Computed values

DFT-r2SCAN run on NpGa4 in Imma finished: average Bader charge of Np = 1.20 e, average Bader charge of Ga = -0.30 e
DFT-r2SCAN run on Hf4In2BN in P-3m1 finished: average interband ε₂ between 800 and 2500 nm = 26
r2SCAN+rVV10 run on Ba2CaSb2 in Ibam, 121Sb Mössbauer spectrum finished: Sb isomer shift relative to InSb = 1.26 mm/s, e²qQ for Sb = -1.49 mm/s, electric field gradient (EFG) Vzz at antimony nuclei = 3.40 ×10²¹ V/m², Sb quadrupolar asymmetry parameter ηQ = 0.90
DFT-r2SCAN run on Ti2MoC2 in C2/m finished: DOS at the Fermi level = 0.51 per eV per atom
DFT-r2SCAN run on Sc6AlSn2 in P-62m finished: bulk resistivity times mean free path along the axis where the product is largest = 71.2 ×10⁻¹⁶ Ω m², current spin polarization = 83 %
DFT-HSE06 run on Se2Br2 in Aea2 finished: computed minimum vertical gap between the valence and conduction bands = 2.59 eV, bandgap calculated with spin–orbit coupling (SOC) = 2.16 eV
DFT-r2SCAN run on Y2Ni3P4 in P-4m2 finished: R at λ = 450 nm = 43 %, R at λ = 550 nm = 43 %, R at λ = 633 nm = 46 %, R at λ = 650 nm = 46 %
r2SCAN+rVV10 run on Sb2TeI in R-3m finished: mean energy of the filled tellurium 5p states measured from the valence band edge = -3.34 eV, iodine 5p occupation number per atom = 5.2, mean energy of the filled iodine 5p states measured from the valence band edge = -3.24 eV
r2SCAN+rVV10 shifted to the HSE06 gap run on C2H2ClN3 in Pca21 finished: threshold energy for direct absorption of 1 per micrometer = 6.10 eV, computed optical absorption onset relative to Eg = 0.10 eV, threshold energy for direct absorption of 10 per micrometer = 6.31 eV, α_dir(589 nm) = 0.00 per μm, maximum theoretical PV efficiency for a 0.5-micrometer-thick absorber (direct absorption only) = 0.0 %
DFT-r2SCAN run on AuZr2S4 in Fd-3m finished: electric field gradient (EFG) Vzz at gold nuclei = 0.00 ×10²¹ V/m², electric field gradient (EFG) Vzz at zirconium nuclei = 0.56 ×10²¹ V/m², Zr quadrupolar asymmetry parameter ηQ = 0.00, absolute value of eQV_zz/h at the zirconium nucleus = 2.37 MHz, Zr NQR frequency ν_NQR (highest line) = 0.711 MHz, electric field gradient (EFG) Vzz at sulfur nuclei = 4.68 ×10²¹ V/m²
DFT-r2SCAN run on Pd2Pt2Cu in R-3m finished: bare conduction-electron plasma energy Ep = 4.40 eV, smallest principal Drude plasma energy ħω_p = 4.09 eV, −ε1/ε2 at 633 nm = 0.87, absorptance averaged over the solar spectrum in the opaque limit = 26 %, visible light transmission (VLT) through a 10 nm film = 23 %, width of the hyperbolic region = 0.00 eV
r2SCAN+rVV10 run on Cs2AgCu2Br6 in C2/m finished: atomic volume = 31.0 Å^3/atom
r2SCAN+rVV10 run on C12H9FN2O in Cc finished: bulk modulus B0 = 14 GPa
DFT-HSE06 run on PuO2(IO3)2 in P21/c finished: computed minimum vertical gap between the valence and conduction bands = 3.15 eV
r2SCAN+rVV10 run on C6H7O2P in Pna21 finished: energy above hull (E_hull) = 138 meV per atom, cohesive energy = 4.88 eV per atom, mass density = 1.55 g/cm^3
DFT-r2SCAN run on Ba2SrTaO6 in P21/c finished: elastic constant C44 = 38.8 GPa, elastic constant C55 = 35.9 GPa, elastic constant C66 = 52.7 GPa, elastic constant C15 = -6.5 GPa, elastic constant C25 = 14.2 GPa, elastic constant C35 = -9.0 GPa